Simulation summary

Q: What does DFT-r2SCAN give for BaScPd2Ga2 (P-3m1, #164)?
A: The ρph(300 K) in the ab plane is 36.62 μΩ cm, the phonon-limited resistivity along the c axis at room temperature is 136.7 μΩ cm, the λep is 0.656 and the conduction-electron mean free path at room temperature is 3.473 nm.

Task: estimate the DFT-r2SCAN result for BaAl2AgSi (I4mm, #107).
Answer: ρph(300 K) in the ab plane 16.55 μΩ cm, phonon-limited resistivity along the c axis at room temperature 165.1 μΩ cm, λep 0.279 and conduction-electron mean free path at room temperature 11.96 nm

Q: What does DFT-r2SCAN give for Ti2Al3 (P4/m, #83)?
A: The ρph(300 K) in the ab plane is 25.64 μΩ cm, the phonon-limited resistivity along the c axis at room temperature is 36.04 μΩ cm, the λep is 0.279 and the conduction-electron mean free path at room temperature is 6.210 nm.

Task: estimate the DFT-r2SCAN result for RhPt3 (P4/mmm, #123).
Answer: ρph(300 K) in the ab plane 11.79 μΩ cm, phonon-limited resistivity along the c axis at room temperature 13.86 μΩ cm, λep 0.626 and conduction-electron mean free path at room temperature 3.929 nm

Q: What does DFT-r2SCAN give for 3C-silver ((111) plane strained biaxially by +1.5%)?
A: The ρph(300 K) in the ab plane is 1.963 μΩ cm, the phonon-limited resistivity along the c axis at room temperature is 1.865 μΩ cm, the λep is 0.153 and the conduction-electron mean free path at room temperature is 45.96 nm.
As measured, unstrained Ag (Fm-3m) has a resistivity of 1.63 μΩ cm (bulk), a resistivity of 1.59 μΩ cm (bulk) and an electron–phonon coupling constant of 0.1 (empirical, from tunnelling, Tc and specific heat).

Q: What does DFT-PBEsol give for Sr3PdAl3Ge2 (P-62m, #189) (using the Ca3PdAl3Ge2 cell parameters)?
A: The ρph(300 K) in the ab plane is 32.17 μΩ cm, the phonon-limited resistivity along the c axis at room temperature is 95.72 μΩ cm, the λep is 0.310 and the conduction-electron mean free path at room temperature is 7.785 nm.

Task: estimate the DFT-r2SCAN result for BaSrCu4 (P6/mmm).
Answer: ρph(300 K) in the ab plane 11.85 μΩ cm, phonon-limited resistivity along the c axis at room temperature 31.55 μΩ cm, λep 0.260 and conduction-electron mean free path at room temperature 12.77 nm

Task: estimate the DFT-r2SCAN result for W3N (P6322, #182).
Answer: ρph(300 K) in the ab plane 55.94 μΩ cm, phonon-limited resistivity along the c axis at room temperature 48.23 μΩ cm, λep 0.883 and conduction-electron mean free path at room temperature 2.511 nm

Q: What does DFT-r2SCAN give for LaSiAl3 (I4mm, #107) (using the LaGaAl3 cell parameters)?
A: The ρph(300 K) in the ab plane is 32.28 μΩ cm, the phonon-limited resistivity along the c axis at room temperature is 23.15 μΩ cm, the λep is 0.590 and the conduction-electron mean free path at room temperature is 6.425 nm.

Q: What does DFT-r2SCAN give for Ti4AgSiN2 (P-6m2)?
A: The ρph(300 K) in the ab plane is 24.26 μΩ cm, the phonon-limited resistivity along the c axis at room temperature is 94.57 μΩ cm, the λep is 0.348 and the conduction-electron mean free path at room temperature is 5.887 nm.

Q: What does DFT-r2SCAN give for HfZrCdAg (P4mm)?
A: The ρph(300 K) in the ab plane is 18.32 μΩ cm, the phonon-limited resistivity along the c axis at room temperature is 17.90 μΩ cm, the λep is 0.244 and the conduction-electron mean free path at room temperature is 11.49 nm.

Task: estimate the DFT-r2SCAN result for YTiHfIr2 (I-4m2) (on the lattice of YTiNbIr2).
Answer: ρph(300 K) in the ab plane 45.48 μΩ cm, phonon-limited resistivity along the c axis at room temperature 40.50 μΩ cm, λep 0.387 and conduction-electron mean free path at room temperature 4.178 nm

Q: What does DFT-r2SCAN give for rhenium triboride (ReB3) (R-3m, #166)?
A: The ρph(300 K) in the ab plane is 72.34 μΩ cm, the phonon-limited resistivity along the c axis at room temperature is 40.30 μΩ cm, the λep is 1.141 and the conduction-electron mean free path at room temperature is 2.278 nm.

Q: What does DFT-r2SCAN give for Nb3WMo4 (P4/mmm, #123)?
A: The ρph(300 K) in the ab plane is 4.575 μΩ cm, the phonon-limited resistivity along the c axis at room temperature is 6.318 μΩ cm, the λep is 0.271 and the conduction-electron mean free path at room temperature is 16.27 nm.

Task: estimate the DFT-r2SCAN result for AlB2-type zirconium diboride.
Answer: ρph(300 K) in the ab plane 4.866 μΩ cm, λep 0.126 and conduction-electron mean free path at room temperature 46.83 nm
In the lab, ZrB2 (P6/mmm) shows a resistivity of 9.2 μΩ cm (298 K).

Q: What does DFT-PBEsol give for Ta4Mo3 (R-3m) (on the lattice of V4Mo3)?
A: The ρph(300 K) in the ab plane is 3.504 μΩ cm, the phonon-limited resistivity along the c axis at room temperature is 3.729 μΩ cm, the λep is 0.234 and the conduction-electron mean free path at room temperature is 20.09 nm.

Q: What does DFT-r2SCAN give for La2Sc2Si2N (I4/mmm, #139)?
A: The ρph(300 K) in the ab plane is 154.1 μΩ cm, the phonon-limited resistivity along the c axis at room temperature is 175.6 μΩ cm, the λep is 0.585 and the conduction-electron mean free path at room temperature is 1.613 nm.

Task: estimate the DFT-PBEsol result for ScRhPt2 (P4/mmm, #123) (using the ScRhAu2 cell parameters).
Answer: ρph(300 K) in the ab plane 15.94 μΩ cm, phonon-limited resistivity along the c axis at room temperature 17.10 μΩ cm, λep 0.405 and conduction-electron mean free path at room temperature 5.657 nm

Task: estimate the DFT-PBEsol result for ScAgSn (P63mc, #186) (remark: doubtful).
Answer: ρph(300 K) in the ab plane 22.42 μΩ cm, phonon-limited resistivity along the c axis at room temperature 59.58 μΩ cm, λep 0.094 and conduction-electron mean free path at room temperature 20.21 nm

Task: estimate the DFT-r2SCAN result for TiGa2Al (I-4m2, #119) (using the ZrGa2Al cell parameters).
Answer: ρph(300 K) in the ab plane 14.79 μΩ cm, phonon-limited resistivity along the c axis at room temperature 17.90 μΩ cm, λep 0.267 and conduction-electron mean free path at room temperature 10.16 nm

Task: estimate the DFT-r2SCAN result for Rh3Sn (I4/mmm).
Answer: ρph(300 K) in the ab plane 49.55 μΩ cm, phonon-limited resistivity along the c axis at room temperature 67.02 μΩ cm, λep 0.821 and conduction-electron mean free path at room temperature 2.526 nm

Task: estimate the DFT-PBEsol result for YAuInAl4 (P4/mmm, #123) (using the YRhInAl4 cell parameters).
Answer: ρph(300 K) in the ab plane 17.66 μΩ cm, phonon-limited resistivity along the c axis at room temperature 31.82 μΩ cm, λep 0.432 and conduction-electron mean free path at room temperature 8.790 nm

Task: estimate the DFT-PBEsol result for YZr2 (R-3m, #166) (remark: doubtful).
Answer: ρph(300 K) in the ab plane 91.92 μΩ cm, phonon-limited resistivity along the c axis at room temperature 83.59 μΩ cm, λep 1.179 and conduction-electron mean free path at room temperature 1.420 nm

Task: estimate the DFT-PBEsol result for SbCu (P63/mmc).
Answer: ρph(300 K) in the ab plane 10.96 μΩ cm, phonon-limited resistivity along the c axis at room temperature 10.64 μΩ cm, λep 0.572 and conduction-electron mean free path at room temperature 8.275 nm

Task: estimate the DFT-r2SCAN result for Zr2AuZn (P4mm, #99).
Answer: ρph(300 K) in the ab plane 19.35 μΩ cm, phonon-limited resistivity along the c axis at room temperature 70.15 μΩ cm, λep 0.286 and conduction-electron mean free path at room temperature 8.188 nm

Task: estimate the DFT-r2SCAN result for PtZnAg2 (P4mm).
Answer: ρph(300 K) in the ab plane 4.210 μΩ cm, phonon-limited resistivity along the c axis at room temperature 3.800 μΩ cm, λep 0.188 and conduction-electron mean free path at room temperature 27.99 nm

Q: What does DFT-PBEsol give for Al2B (R-3m, #166)?
A: The ρph(300 K) in the ab plane is 5.048 μΩ cm, the phonon-limited resistivity along the c axis at room temperature is 7.421 μΩ cm, the λep is 0.521 and the conduction-electron mean free path at room temperature is 14.06 nm.

Q: What does DFT-r2SCAN give for IrPd3Cu4 (P4/mmm)?
A: The ρph(300 K) in the ab plane is 11.92 μΩ cm, the phonon-limited resistivity along the c axis at room temperature is 23.22 μΩ cm, the λep is 0.374 and the conduction-electron mean free path at room temperature is 7.596 nm.

Task: estimate the DFT-r2SCAN result for ZrMo4VN6 (R3, #146) (using the ZrNb4VN6 cell parameters).
Answer: ρph(300 K) in the ab plane 50.87 μΩ cm, phonon-limited resistivity along the c axis at room temperature 470.9 μΩ cm, λep 0.818 and conduction-electron mean free path at room temperature 1.994 nm

Task: estimate the DFT-PBEsol result for CaZnGeH (P4/nmm, #129) (using the CaNiGeH cell parameters).
Answer: ρph(300 K) in the ab plane 11.65 μΩ cm, phonon-limited resistivity along the c axis at room temperature 26.53 μΩ cm, λep 0.367 and conduction-electron mean free path at room temperature 11.40 nm

Q: What does DFT-r2SCAN give for Y2Ga2Se (R-3m, #166)?
A: The ρph(300 K) in the ab plane is 34.59 μΩ cm, the phonon-limited resistivity along the c axis at room temperature is 27.30 μΩ cm, the λep is 0.214 and the conduction-electron mean free path at room temperature is 12.84 nm.

Task: estimate the DFT-r2SCAN result for Pt2Zn2Si (P-3m1) (on the lattice of Pt2Zn2Ge).
Answer: ρph(300 K) in the ab plane 12.70 μΩ cm, phonon-limited resistivity along the c axis at room temperature 24.28 μΩ cm, λep 0.515 and conduction-electron mean free path at room temperature 7.743 nm